formula & case & functional & remark & highest filled level relative to the wurtzite film's (aligned at the anions) [eV] & lowest empty level relative to the wurtzite film's (aligned at the anions) [eV] \\
\hline
(Zn, Hf) co-doped layered hexagonal AlN with 16.7% Zn and 16.7% Hf on the cation sites, layers held flat & εxx = εyy = -3% referred to the wurtzite phase's (0001) plane, one SQS realization, Al₃₂Zn₈Hf₈N₄₈ & HSE06 on r2SCAN+rVV10 geometries & not checked against measurements & 0.09 & 0.38 \\